Simulation summary

Cs₅SeI₃ (#193) was studied in r²SCAN+rVV10, where its calculated band gap equals 1.77 eV.